Simulation summary

1. amorphous In-Ga-Zn oxide (In:Ga:Zn = 1:3:6), O atom (bonded to 1 In, 2 Ga and 1 Zn; 3.65 Å from the defect) at an O vacancy (charge +2; the missing O was bonded to 1 Ga and 3 Zn; nearest metals Zn at 2.1 Å, Zn at 2.4 Å, Ga at 2.5 Å, Ga at 2.9 Å and Zn at 3.2 Å): r2SCAN meta-GGA (remark: not checked against measurements; a learned potential made the glass; the structure isn't a minimum in HSE06; includes a lasting rearrangement of the glass; without the cell's charged background, about 0.2 eV higher per unit of positive charge; with the core hole its sign may differ) O 1s BE shift (initial state only) vs. mean O BE of the defect-free film 0.78 eV, ΔEB(O 1s, initial state) with respect to the same site in the defect-free cell 0.21 eV
2. non-crystalline In–Ga–Zn oxide with [In]:[Ga]:[Zn] = 1:1:2, O atom (bonded to 1 In and 3 Zn; 3.37 Å from the defect) at interstitial H (charge +1; as a hydroxyl; nearest metals Ga at 2.5 Å, Zn at 2.6 Å, Zn at 2.6 Å, Ga at 2.7 Å and In at 2.7 Å): r2SCAN meta-GGA (remark: not checked against measurements; a learned potential made the glass; without the cell's charged background, about 0.2 eV higher per unit of positive charge; with the core hole its sign may differ) O 1s BE shift (initial state only) vs. mean O BE of the defect-free film -0.27 eV, ΔEB(O 1s, initial state) with respect to the same site in the defect-free cell 0.01 eV
3. a-InGaZnO4 obtained at a quenching rate of 270 K ps⁻¹, O atom (bonded to 1 In, 1 Ga and 1 Zn; 2.76 Å from the defect) at an O vacancy holding two H (charge 0; as two H on metals; the missing O was bonded to 2 In, 1 Ga and 1 Zn; nearest metals Ga at 1.8 Å, In at 2.2 Å, In at 2.3 Å, Zn at 2.3 Å and In at 3.6 Å): r2SCAN meta-GGA (remark: not checked against measurements; a learned potential made the glass; with the core hole its sign may differ) O 1s BE shift (initial state only) vs. mean O BE of the defect-free film -0.33 eV, ΔEB(O 1s, initial state) with respect to the same site in the defect-free cell -0.05 eV
4. non-crystalline In–Ga–Zn oxide with [In]:[Ga]:[Zn] = 4:2:3, O atom (bonded to 2 In and 2 Zn; 3.64 Å from the defect) at interstitial H (charge +1; as a hydroxyl; nearest metals Zn at 2.5 Å, In at 2.6 Å, Ga at 2.6 Å, In at 3.3 Å and Ga at 3.4 Å): r2SCAN meta-GGA (remark: not checked against measurements; a learned potential made the glass; includes a lasting rearrangement of the glass; without the cell's charged background, about 0.2 eV higher per unit of positive charge; with the core hole its sign may differ) O 1s BE shift (initial state only) vs. mean O BE of the defect-free film 0.22 eV, ΔEB(O 1s, initial state) with respect to the same site in the defect-free cell -0.11 eV
5. amorphous In-Ga-Zn oxide (In:Ga:Zn = 1:2:1), O atom (bonded to 3 Ga; 2.32 Å from the defect) at interstitial H (charge -1; as a hydroxyl; nearest metals In at 2.6 Å, Ga at 2.6 Å, In at 2.6 Å, Ga at 2.9 Å and Ga at 3.3 Å): r2SCAN meta-GGA (remark: not checked against measurements; a learned potential made the glass; metals trap two of the electrons, and in HSE06 such forms are almost never as stable as charge +1; includes a lasting rearrangement of the glass; without the cell's charged background, about 0.2 eV higher per unit of positive charge; with the core hole its sign may differ) O 1s BE shift (initial state only) vs. mean O BE of the defect-free film 0.26 eV, ΔEB(O 1s, initial state) with respect to the same site in the defect-free cell 0.48 eV
6. amorphous In-Ga-Zn oxide (In:Ga:Zn = 10:1:1), O atom (neighbours In at 2.08 Å (which has 4 O), Zn at 2.09 Å (5 O), In at 2.11 Å (5 O), In at 2.52 Å (6 O)), defect-free, quenched sample 3: r2SCAN meta-GGA (remark: not checked against measurements; a learned potential made the glass) O 1s BE shift (initial state only) vs. mean O BE of the defect-free film 0.17 eV
7. non-crystalline In–Ga–Zn oxide with [In]:[Ga]:[Zn] = 2:1:1, O atom (bonded to 2 In and 1 Zn; to 2 In and 2 Zn without the defect; 3.34 Å from the defect) at an O vacancy holding two H (charge 0; as two H on metals; the missing O was bonded to 4 In; nearest metals In at 1.9 Å, In at 2.4 Å, In at 2.6 Å, In at 3.5 Å and In at 3.6 Å): r2SCAN meta-GGA (remark: not checked against measurements; a learned potential made the glass; includes a lasting rearrangement of the glass; with the core hole its sign may differ) O 1s BE shift (initial state only) vs. mean O BE of the defect-free film -0.19 eV, ΔEB(O 1s, initial state) with respect to the same site in the defect-free cell -0.39 eV
8. a-InZnO (In:Zn = 1:1), O atom (of a hydroxyl; neighbours In at 2.12 Å (which has 5 O), In at 2.18 Å (5 O); H at 0.978 Å; 0.98 Å from the defect) at an O vacancy holding two H (charge +2; as one H on metal and a hydroxyl; the missing O was bonded to 3 In and 1 Zn; nearest metals Zn at 1.9 Å, In at 2.2 Å, In at 2.2 Å, In at 2.7 Å and Zn at 3.3 Å): r2SCAN meta-GGA (remark: not checked against measurements; a learned potential made the glass; the structure isn't a minimum in HSE06; without the cell's charged background, about 0.2 eV higher per unit of positive charge; with the core hole its sign may differ) O 1s BE shift (initial state only) vs. mean O BE of the defect-free film 0.64 eV, ΔEB(O 1s, initial state) with respect to the same site in the defect-free cell 1.17 eV
9. non-crystalline In–Ga–Zn oxide with [In]:[Ga]:[Zn] = 5:1:3, O atom (neighbours Ga at 1.82 Å (which has 4 O), In at 2.18 Å (6 O), In at 2.21 Å (6 O); 2.76 Å from the defect) at an O vacancy (charge 0; the missing O was bonded to 2 In and 1 Zn; nearest metals In at 1.4 Å, In at 2.1 Å, Zn at 2.2 Å, In at 3.2 Å and Zn at 3.3 Å): r2SCAN meta-GGA (remark: not checked against measurements; a learned potential made the glass; with the core hole its sign may differ) O 1s BE shift (initial state only) vs. mean O BE of the defect-free film 0.15 eV, ΔEB(O 1s, initial state) with respect to the same site in the defect-free cell 0.31 eV
10. non-crystalline In–Ga–Zn oxide with [In]:[Ga]:[Zn] = 1:4:1, O atom (bonded to 1 In and 2 Ga; to 1 In, 2 Ga and 1 Zn without the defect; 3.45 Å from the defect) at interstitial H (charge -1; as a hydroxyl; nearest metals Ga at 2.4 Å, In at 2.4 Å, Ga at 2.6 Å, Ga at 2.7 Å and Ga at 3.3 Å): r2SCAN meta-GGA (remark: not checked against measurements; a learned potential made the glass; metals trap two of the electrons, and in HSE06 such forms are almost never as stable as charge +1; includes a lasting rearrangement of the glass; without the cell's charged background, about 0.2 eV higher per unit of positive charge; with the core hole its sign may differ) O 1s BE shift (initial state only) vs. mean O BE of the defect-free film 0.39 eV, ΔEB(O 1s, initial state) with respect to the same site in the defect-free cell 0.10 eV
11. non-crystalline In–Ga–Zn oxide with [In]:[Ga]:[Zn] = 4:1:1, O atom (bonded to 2 In and 1 Ga; 3.83 Å from the defect) at an O vacancy (charge +2; the missing O was bonded to 4 In; nearest metals In at 2.2 Å, In at 2.2 Å, In at 2.7 Å, In at 3.4 Å and In at 3.7 Å): r2SCAN meta-GGA (remark: not checked against measurements; a learned potential made the glass; includes a lasting rearrangement of the glass; without the cell's charged background, about 0.2 eV higher per unit of positive charge; with the core hole its sign may differ) O 1s BE shift (initial state only) vs. mean O BE of the defect-free film 0.42 eV, ΔEB(O 1s, initial state) with respect to the same site in the defect-free cell 0.01 eV
12. a-InGaO (In:Ga = 1:1), O atom (bonded to 3 Ga; 3.11 Å from the defect) at an O vacancy holding two H (charge +2; as one H on metal and a hydroxyl; the missing O was bonded to 1 In and 2 Ga; nearest metals In at 2.0 Å, Ga at 2.2 Å, Ga at 2.2 Å, Ga at 3.2 Å and In at 3.3 Å): r2SCAN meta-GGA (remark: not checked against measurements; a learned potential made the glass; the structure isn't a minimum in HSE06; without the cell's charged background, about 0.2 eV higher per unit of positive charge; with the core hole its sign may differ) O 1s BE shift (initial state only) vs. mean O BE of the defect-free film 0.38 eV, ΔEB(O 1s, initial state) with respect to the same site in the defect-free cell 0.02 eV